crystal & symmetry & method & calculated energy band gap [eV] \\
\hline
BaSrZn2SiGa & P3m1 & r²SCAN+SOC & 0.0 \\